Relaxed structures from a DFT study of interstitial Na at the perfect screw dislocation in SiC (F-43m)

They can include metastable forms and reference structures, such as a clean host or a free molecule. Learned potentials proposed many of the starting structures, and made any amorphous part.

The defect in the dipole's cell (C288NaSi288, charge +1), relaxed in r2SCAN:
577
Lattice="16.3671 -15.1168 1.5399 15.8743 15.1168 -1.5401 0 0 12.3218" pbc="T T T"
Si 23.155 7.878 -0.75
C 10.642 7.191 -0.556
C 21.361 7.28 -0.593
Si 10.644 5.304 -0.512
Si 12.424 7.83 -0.455
Si 19.552 10.43 -0.461
C 14.237 4.707 -0.38
C 19.583 4.762 -0.447
Si 16.009 5.36 -0.378
C 16.002 7.245 -0.409
Si 17.779 7.896 -0.441
C 12.419 9.716 -0.422
C 17.773 9.782 -0.397
Si 14.193 10.366 -0.357
Si 14.26 2.822 -0.273
C 14.171 12.252 -0.242
Si 15.936 12.911 -0.216
C 10.923 -0.393 0.048
Si 31.357 0.307 0.019
C 15.877 14.797 -0.018
Si 4.425 0.371 0.07
C 19.748 -2.814 0.296
Si 10.877 -2.28 0.295
Si 21.494 -2.194 0.314
C 4.376 2.251 0.299
Si 27.701 2.784 0.324
C 25.91 2.119 0.408
C 9.129 -2.989 0.522
Si 6.15 2.869 0.505
Si 9.097 -4.815 0.6
C 6.146 4.756 0.585
C 23.4 -5.352 0.669
Si 24.065 5.356 0.69
C 24.066 7.238 0.736
C 7.286 -5.359 0.839
Si 7.94 5.339 0.819
C 7.945 7.231 0.776
Si 25.193 -4.763 0.908
C 22.26 4.785 0.924
Si 9.737 7.833 0.94
C 25.168 -2.854 0.974
Na 23.503 -0.745 0.961
Si 22.266 2.921 0.994
Si 20.462 7.918 0.983
C 20.461 9.804 1.032
Si 5.424 -2.134 1.144
C 8.271 -0.462 1.12
C 9.806 2.143 1.075
C 11.554 4.681 1.069
Si 13.331 5.326 1.134
Si 18.681 5.39 1.103
C 13.325 7.213 1.099
C 18.681 7.274 1.08
Si 15.102 7.862 1.132
Si 11.517 10.348 1.105
C 3.653 -2.797 1.202
Si 26.967 -2.255 1.213
C 20.502 2.266 1.202
Si 11.575 2.794 1.178
C 16.909 4.738 1.169
C 15.093 9.747 1.171
Si 16.867 10.4 1.17
C 15.164 2.194 1.303
Si 16.925 2.854 1.274
C 16.84 12.285 1.285
C 26.905 -0.377 1.442
Si 20.529 0.396 1.429
C 18.79 -0.285 1.531
Si 9.947 0.266 1.461
Si 15.219 0.309 1.509
Si 28.679 0.276 1.54
C 13.472 -0.351 1.556
C 5.32 -0.255 1.577
Si 1.752 0.341 1.554
C 15.416 -12.921 1.749
Si 13.518 -2.236 1.747
Si 17.182 -12.265 1.772
C 17.089 -2.829 1.767
Si 18.852 -2.172 1.786
C 28.608 2.161 1.809
Si 3.477 2.876 1.842
C 17.158 -10.378 1.878
Si 13.581 -9.792 1.915
Si 18.933 -9.735 1.941
Si 15.349 -7.257 1.919
C 15.339 -5.368 1.882
Si 17.113 -4.72 1.882
C 11.756 -2.888 1.851
C 11.797 -10.439 1.977
C 13.57 -7.904 1.953
C 18.926 -7.846 1.967
C 20.702 -5.32 2.016
Si 11.766 -4.771 1.957
Si 8.182 -2.247 2.009
Si 9.988 -7.281 2.119
Si 20.709 -7.213 2.065
C 9.987 -5.405 2.12
Si 22.492 -4.707 2.146
C 22.499 -2.804 2.056
Si 7 0.445 2.106
C 7.055 2.309 2.097
Si 24.988 2.796 2.086
C 24.977 4.688 2.153
Si 23.157 7.887 2.329
Si 6.379 -4.691 2.443
C 8.861 4.696 2.43
C 26.099 -5.392 2.489
C 6.388 -2.791 2.538
C 23.165 2.297 2.505
Si 8.86 2.803 2.495
Si 21.354 5.418 2.488
C 10.642 7.201 2.517
C 21.361 7.291 2.489
Si 24.331 -2.329 2.603
C 19.58 4.771 2.636
Si 10.647 5.312 2.563
Si 12.424 7.836 2.62
Si 17.777 7.893 2.639
Si 19.55 10.425 2.619
Si 19.582 2.893 2.737
C 14.232 4.703 2.698
Si 16.005 5.357 2.701
C 16.001 7.242 2.67
C 12.417 9.723 2.651
C 17.771 9.778 2.681
Si 14.193 10.37 2.719
C 27.861 -2.882 2.757
Si 2.731 -2.173 2.807
C 12.481 2.158 2.78
C 17.827 2.229 2.833
Si 14.251 2.816 2.806
C 14.168 12.257 2.832
Si 29.632 -2.235 2.854
C 24.411 -0.495 2.908
Si 15.934 12.913 2.861
Si 12.53 0.278 3.043
Si 17.871 0.345 3.03
C 10.73 -0.376 3.132
C 2.633 -0.291 3.058
C 16.13 -0.32 3.071
C 21.412 -0.251 3.073
C 29.574 -0.35 3.054
Si 26.047 0.254 3.095
Si 31.338 0.307 3.092
Si 4.367 0.361 3.141
Si 23.058 0.554 3.057
C 15.87 14.798 3.059
C 18.078 -12.89 3.291
Si 14.508 -12.299 3.322
C 14.422 -2.865 3.302
Si 16.182 -2.206 3.271
C 14.481 -10.411 3.431
Si 16.258 -9.761 3.427
C 18.019 -5.336 3.45
Si 14.44 -4.751 3.414
C 19.776 -2.795 3.393
Si 10.834 -2.252 3.375
C 4.374 2.251 3.379
Si 27.7 2.791 3.412
C 19.83 -10.356 3.489
C 16.248 -7.872 3.46
Si 12.672 -7.285 3.511
Si 18.027 -7.227 3.491
C 12.668 -5.401 3.482
Si 19.798 -4.694 3.514
Si 21.555 -2.158 3.477
C 25.919 2.135 3.509
Si 10.897 -9.808 3.563
Si 21.611 -9.726 3.629
C 10.89 -7.927 3.613
C 21.611 -7.841 3.639
C 9.046 -2.819 3.598
Si 6.138 2.923 3.595
Si 9.067 -4.74 3.677
C 6.141 4.783 3.671
Si 23.404 -7.246 3.802
C 23.407 -5.354 3.756
Si 24.066 5.349 3.766
C 24.065 7.232 3.811
C 7.281 -5.341 3.921
Si 7.944 5.341 3.899
C 7.949 7.228 3.856
Si 25.213 -4.798 4.022
C 22.255 4.796 3.998
Si 9.745 7.819 4.028
C 25.229 -2.935 4.136
Si 22.222 2.952 4.071
C 11.548 4.67 4.147
Si 20.456 7.915 4.065
C 20.453 9.796 4.116
Si 5.425 -2.156 4.221
C 9.786 2.115 4.176
C 16.905 4.739 4.249
Si 13.328 5.321 4.213
Si 18.676 5.392 4.185
C 13.323 7.209 4.175
C 18.676 7.273 4.162
Si 15.101 7.861 4.21
C 15.094 9.748 4.247
Si 11.526 10.338 4.19
Si 16.869 10.401 4.248
C 3.652 -2.807 4.279
Si 26.987 -2.261 4.325
C 20.474 2.269 4.288
Si 11.565 2.778 4.264
C 15.16 2.193 4.378
Si 16.919 2.855 4.353
C 16.845 12.288 4.36
Si 20.469 0.39 4.539
C 13.469 -0.355 4.6
C 26.947 -0.38 4.592
C 5.261 -0.29 4.633
C 18.75 -0.285 4.617
Si 1.752 0.34 4.64
Si 15.214 0.307 4.566
Si 28.689 0.277 4.646
Si 6.981 0.417 4.622
Si 9.9 0.24 4.718
C 15.409 -12.923 4.828
Si 13.512 -2.24 4.813
Si 17.178 -12.268 4.851
C 11.75 -2.896 4.907
C 17.086 -2.83 4.851
Si 18.848 -2.173 4.869
C 28.612 2.163 4.895
Si 3.476 2.875 4.924
C 17.156 -10.38 4.958
Si 13.58 -9.791 4.997
Si 18.933 -9.735 5.021
C 13.569 -7.904 5.036
C 18.927 -7.847 5.047
Si 15.348 -7.256 5.001
C 15.338 -5.369 4.965
Si 11.763 -4.777 5.024
Si 17.113 -4.719 4.964
C 11.798 -10.437 5.063
Si 20.711 -7.214 5.145
C 20.707 -5.321 5.098
C 22.503 -2.803 5.134
Si 9.986 -7.286 5.18
C 9.983 -5.409 5.168
Si 22.499 -4.706 5.231
C 7.044 2.239 5.155
Si 24.997 2.797 5.163
C 24.972 4.688 5.237
Si 8.175 -2.3 5.265
Si 23.153 7.874 5.41
Si 6.368 -4.705 5.531
C 23.157 2.271 5.531
C 8.852 4.685 5.509
C 26.116 -5.421 5.585
C 6.368 -2.82 5.641
Si 24.302 -2.27 5.634
C 8.264 -0.471 5.606
Si 8.84 2.793 5.573
Si 10.646 5.297 5.644
Si 21.348 5.414 5.573
C 10.647 7.178 5.596
C 21.357 7.284 5.569
C 19.574 4.77 5.719
Si 12.427 7.825 5.701
Si 17.777 7.897 5.72
C 12.427 9.711 5.731
Si 19.55 10.432 5.699
C 27.885 -2.893 5.85
Si 19.568 2.892 5.825
C 14.235 4.707 5.779
Si 16.006 5.36 5.782
C 16.001 7.246 5.751
C 17.771 9.783 5.763
Si 14.199 10.365 5.799
Si 2.736 -2.167 5.885
Si 29.646 -2.237 5.939
Si 23.028 0.477 5.905
C 12.498 2.161 5.861
C 17.813 2.23 5.915
Si 14.258 2.822 5.886
C 14.184 12.251 5.91
Si 15.944 12.912 5.939
C 24.399 -0.509 6.115
C 29.592 -0.352 6.145
C 2.664 -0.284 6.14
C 21.381 -0.265 6.115
Si 12.614 0.277 6.12
Si 17.836 0.345 6.112
C 15.886 14.798 6.131
C 10.922 -0.394 6.207
C 16.094 -0.32 6.15
Si 26.037 0.252 6.209
Si 31.345 0.307 6.175
Si 4.425 0.37 6.228
Si 16.167 -2.207 6.348
C 18.076 -12.89 6.371
Si 14.508 -12.298 6.405
C 14.406 -2.862 6.381
C 14.482 -10.411 6.512
Si 16.258 -9.761 6.507
C 16.248 -7.874 6.54
C 18.019 -5.338 6.53
Si 14.433 -4.75 6.493
C 19.775 -2.799 6.475
Si 10.876 -2.282 6.455
Si 21.553 -2.154 6.548
C 4.376 2.249 6.458
Si 27.699 2.792 6.494
C 19.83 -10.357 6.57
Si 10.893 -9.802 6.647
Si 12.667 -7.281 6.592
Si 18.027 -7.228 6.57
C 12.657 -5.395 6.562
Si 19.799 -4.696 6.594
C 25.916 2.138 6.596
Si 21.609 -9.723 6.719
C 10.881 -7.914 6.694
C 21.611 -7.841 6.723
C 9.128 -2.991 6.682
Si 6.149 2.866 6.665
C 6.145 4.751 6.744
C 23.415 -5.36 6.834
Si 9.095 -4.817 6.76
Si 24.065 5.344 6.85
Si 23.407 -7.25 6.882
C 7.948 7.217 6.936
C 24.063 7.229 6.895
C 7.285 -5.362 7
Si 7.94 5.33 6.979
Si 25.219 -4.796 7.097
Si 22.225 2.913 7.142
C 22.257 4.773 7.066
Si 9.749 7.799 7.101
Si 20.458 7.921 7.144
C 25.23 -2.926 7.192
C 9.806 2.141 7.236
C 11.554 4.678 7.23
C 18.677 7.277 7.243
C 20.459 9.806 7.193
Si 5.424 -2.134 7.304
C 8.272 -0.463 7.281
Si 11.576 2.791 7.339
C 16.905 4.741 7.332
Si 13.331 5.324 7.295
Si 18.676 5.394 7.268
C 13.325 7.21 7.259
Si 15.101 7.861 7.293
C 15.094 9.747 7.332
Si 11.534 10.325 7.264
Si 16.867 10.4 7.331
C 3.652 -2.795 7.361
Si 26.99 -2.271 7.399
C 20.473 2.247 7.361
Si 16.918 2.856 7.439
C 16.842 12.286 7.446
C 15.159 2.194 7.465
Si 9.948 0.264 7.622
Si 20.459 0.356 7.592
C 13.465 -0.352 7.716
C 26.956 -0.381 7.682
C 5.321 -0.255 7.736
C 18.726 -0.288 7.679
Si 1.758 0.341 7.708
Si 15.21 0.308 7.668
Si 28.707 0.278 7.73
C 15.412 -12.922 7.909
Si 17.179 -12.267 7.932
C 17.075 -2.835 7.925
Si 13.513 -2.238 7.906
Si 18.834 -2.176 7.938
C 17.156 -10.38 8.038
C 15.334 -5.371 8.042
Si 17.107 -4.723 8.041
C 11.752 -2.89 8.011
C 28.615 2.164 7.976
Si 3.478 2.875 8.001
C 11.797 -10.436 8.143
Si 13.58 -9.791 8.077
Si 18.933 -9.736 8.101
C 13.568 -7.905 8.114
C 18.927 -7.848 8.128
Si 15.347 -7.258 8.079
Si 11.763 -4.774 8.117
Si 20.711 -7.214 8.225
C 20.71 -5.322 8.178
C 22.52 -2.81 8.201
Si 8.182 -2.248 8.169
Si 24.99 2.798 8.246
Si 9.985 -7.286 8.28
C 9.984 -5.409 8.28
Si 22.508 -4.714 8.306
Si 7 0.444 8.267
C 7.055 2.307 8.258
C 24.975 4.691 8.321
Si 23.157 7.886 8.488
C 26.129 -5.452 8.647
Si 6.378 -4.691 8.603
C 23.169 2.282 8.597
C 8.861 4.691 8.593
Si 21.353 5.414 8.645
C 21.361 7.288 8.642
C 6.387 -2.791 8.699
Si 24.33 -2.277 8.695
Si 8.861 2.8 8.656
Si 10.649 5.304 8.729
C 10.645 7.187 8.686
C 19.58 4.767 8.795
C 15.999 7.243 8.834
Si 12.426 7.827 8.785
Si 17.776 7.895 8.802
C 12.423 9.713 8.818
C 17.77 9.779 8.845
Si 19.549 10.425 8.781
C 27.905 -2.907 8.914
C 12.48 2.159 8.944
Si 19.581 2.886 8.9
C 14.231 4.703 8.862
Si 16.005 5.358 8.865
Si 14.196 10.366 8.884
Si 2.732 -2.172 8.968
Si 29.663 -2.241 9.012
C 17.823 2.229 8.998
Si 14.251 2.816 8.971
C 14.177 12.252 8.998
Si 15.941 12.913 9.026
C 21.311 -0.345 9.115
C 29.632 -0.353 9.211
C 2.635 -0.29 9.216
C 16.114 -0.322 9.234
Si 12.531 0.278 9.207
Si 17.849 0.343 9.189
Si 31.371 0.308 9.248
Si 22.96 0.515 9.157
C 15.885 14.799 9.223
C 10.731 -0.376 9.294
Si 26.108 0.263 9.283
Si 4.369 0.361 9.301
C 18.079 -12.89 9.45
Si 16.17 -2.209 9.428
Si 14.513 -12.297 9.485
C 14.414 -2.867 9.462
C 19.747 -2.822 9.544
Si 10.834 -2.252 9.536
C 4.374 2.251 9.54
C 14.482 -10.41 9.592
C 19.83 -10.358 9.649
Si 16.258 -9.762 9.588
C 16.245 -7.875 9.62
Si 18.023 -7.233 9.65
C 12.665 -5.401 9.643
C 18.01 -5.346 9.608
Si 14.436 -4.753 9.573
Si 21.509 -2.184 9.571
C 24.448 -0.522 9.552
Si 27.708 2.799 9.575
Si 10.896 -9.806 9.728
Si 12.671 -7.285 9.672
Si 19.787 -4.711 9.669
C 25.926 2.145 9.677
Si 21.61 -9.731 9.789
C 10.889 -7.925 9.775
C 21.61 -7.85 9.799
Si 9.066 -4.74 9.837
C 9.046 -2.819 9.759
Si 6.138 2.922 9.755
C 6.141 4.782 9.832
C 23.414 -5.376 9.91
Si 24.066 5.36 9.925
Si 23.405 -7.261 9.959
C 7.947 7.226 10.02
C 24.065 7.241 9.971
C 7.281 -5.342 10.08
Si 25.232 -4.852 10.147
C 22.258 4.798 10.143
Si 7.944 5.339 10.061
C 25.278 -3.021 10.194
Si 22.262 2.942 10.214
Si 9.744 7.815 10.193
Si 20.459 7.911 10.225
C 9.786 2.115 10.339
C 11.548 4.671 10.314
Si 18.68 5.389 10.347
C 13.323 7.209 10.342
C 18.678 7.271 10.323
C 20.455 9.793 10.276
C 3.651 -2.807 10.442
Si 5.425 -2.155 10.383
C 20.498 2.249 10.435
Si 11.565 2.778 10.429
C 16.908 4.738 10.412
Si 13.328 5.321 10.378
Si 15.1 7.861 10.375
C 15.093 9.747 10.414
Si 11.524 10.33 10.352
Si 16.868 10.401 10.412
Si 27.024 -2.293 10.455
C 15.164 2.194 10.544
Si 16.925 2.853 10.519
C 16.843 12.288 10.528
Si 20.47 0.354 10.642
C 27.064 -0.398 10.704
Si 15.217 0.307 10.734
C 13.471 -0.354 10.766
C 5.261 -0.289 10.795
C 18.741 -0.294 10.769
Si 1.761 0.341 10.803
Si 28.763 0.276 10.792
Si 6.981 0.418 10.783
Si 9.9 0.24 10.881
C 15.42 -12.921 10.988
Si 17.184 -12.266 11.012
C 17.073 -2.835 11.007
Si 13.512 -2.239 10.976
Si 18.828 -2.181 11.011
C 17.158 -10.38 11.119
C 15.335 -5.37 11.125
Si 17.107 -4.724 11.122
C 11.751 -2.894 11.069
C 28.627 2.162 11.051
Si 3.478 2.876 11.085
C 11.802 -10.431 11.225
Si 13.583 -9.788 11.158
Si 18.933 -9.738 11.181
C 13.57 -7.902 11.197
C 18.924 -7.852 11.207
Si 15.347 -7.257 11.161
Si 11.764 -4.775 11.186
C 22.484 -2.839 11.248
Si 9.986 -7.281 11.342
Si 20.707 -7.225 11.304
C 9.984 -5.404 11.329
C 20.699 -5.336 11.254
C 24.426 -0.494 11.255
C 7.044 2.24 11.317
Si 24.997 2.849 11.334
Si 22.489 -4.737 11.376
Si 8.175 -2.3 11.427
Si 22.918 0.627 11.421
C 24.985 4.725 11.398
Si 24.317 -2.366 11.568
C 26.112 -5.425 11.745
Si 6.368 -4.706 11.692
C 23.195 2.4 11.747
Si 8.84 2.795 11.735
C 8.851 4.689 11.672
Si 21.359 5.406 11.733
C 6.369 -2.82 11.801
C 8.264 -0.47 11.768
C 27.882 -2.903 12.007
Si 2.736 -2.167 12.05
C 12.5 2.162 12.024
Si 19.593 2.882 11.977
Si 29.647 -2.241 12.101
C 17.831 2.226 12.078
C 21.43 -0.258 12.248
Si 26.069 0.251 12.184
C 29.614 -0.355 12.308
C 2.664 -0.284 12.306
C 16.112 -0.319 12.32
Si 12.616 0.278 12.284
Si 17.862 0.342 12.277
C 18.08 -12.889 12.533
C 14.411 -2.86 12.544
Si 16.173 -2.206 12.512
Si 14.519 -12.295 12.564
C 14.485 -10.409 12.672
C 19.831 -10.356 12.731
Si 16.261 -9.761 12.668
C 16.248 -7.874 12.701
Si 18.025 -7.232 12.731
C 12.661 -5.39 12.724
C 18.013 -5.342 12.689
Si 14.435 -4.747 12.655
Si 19.79 -4.712 12.749
Si 10.901 -9.786 12.806
Si 12.671 -7.275 12.753
Si 21.609 -9.723 12.881
C 10.888 -7.902 12.855
C 21.609 -7.84 12.884
Si 23.404 -7.247 13.043
